{"formula": "AgCsF6TiTl", "sg": "F-43m, no. 216", "xc": "DFT-LDA", "remark": "doubtful: it includes the strain energy of another functional's geometry", "enthalpy of mixing ΔH_mix from the Fm-3m end members Tl2AgTiF6 and Cs2AgTiF6 [meV atom⁻¹]": 4.639}